Q: What does DFT (LDA) give for a freestanding sheet of trigonal TiAsI (No. 156) (2-layer) (remark: doubtful)?
A: The ionization potential (IP) is 5.61 eV.

Q: What does DFT-PBE give for the (010) surface of Ga3AsBi2 (Imm2) (13.0 Å film)?
A: The DOS within ~0.2 eV of E$_F$ is 0.042 states/eV per atom.

Task: estimate the DFT-PBEsol result for orthorhombic GaAl$_5$P$_6$ (No. 25) (remark: doubtful: it includes the strain energy of another functional's geometry).
Answer: ΔH$_f$ -0.57 eV per atom

Q: What does DFT-PBEsol give for a freestanding sheet of Al$_6$TeSe$_3$S$_2$ (remark: doubtful)?
A: The electron affinity χ is 3.98 eV.

Task: estimate the DFT-PBEsol result for the (0 1 0) MnP-type CrP surface (9.1 Å thin film) (remark: doubtful).
Answer: theoretical band gap 0.00 eV

Q: What does DFT-PBE give for a neutral Sr antisite on the Ba site (Sr$_{\mathrm{Ba}}$) in tetragonal BaSrGe$_2$O$_6$ (No. 123) (40-atom simulation cell, with respect to the elemental phases) (remark: doubtful: it includes the strain energy of another functional's geometry)?
A: The E$_{form}$ is -0.63 eV.

Task: estimate the DFT-PBE result for Ga substituting for Si in GeSi2O6 (C2) (1 in 8).
Answer: theoretical largest eigenvalue gap in the neighborhood of the Fermi level 4.208 eV and theoretical energy gap between occupied and unoccupied states 0.033 eV

Task: estimate the DFT-PBEsol result for Nb substituting for Hf in HfSiO4 (I41/amd) (25% Nb).
Answer: theoretical largest eigenvalue gap in the neighborhood of the Fermi level 3.165 eV and theoretical energy gap between occupied and unoccupied states 0.682 eV
Experimentally, undoped HfSiO4 (amorphous) has a band gap of 6.0 eV.

Q: What does rev-vdW-DF2 give for graphite (C) (No. 194)?
A: The lattice parameter along the a axis is 2.468 Å, the c-axis lattice parameter is 6.620 Å, the mass per unit volume is 2.284 g/cm^3, the average nearest-neighbor distance ⟨d$_{NN}$⟩ is 1.425 Å and the mean interlayer spacing ⟨d⟩ is 3.310 Å.
In the lab, it shows a = 2.464, c = 6.736 Å (graphite 2H) and a density of 2.25 g/cm³ (hexagonal (graphite)).

Task: estimate the DFT-PBEsol result for tetragonal ordered In$_{0.5}$Al$_{0.5}$Sb (No. 122).
Answer: shear modulus (VRH average) 24.77 GPa, Young's modulus (Voigt–Reuss–Hill average) 63.46 GPa, c$_{11}$ 70.77 GPa, c$_{12}$ 36.94 GPa, c$_{13}$ 37.06 GPa and c$_{33}$ 70.83 GPa

Q: What does DFT-PBEsol give for the (1 0 0) orthorhombic TiSiO$_4$ surface (No. 65) (9.4 Å thin film)?
A: The electron affinity χ is 6.78 eV.

Task: estimate the DFT (LDA) result for orthorhombic BiNbSe$_4$ (No. 31) (remark: doubtful: it includes the strain energy of another functional's geometry).
Answer: ΔH$_f$ -0.48 eV per atom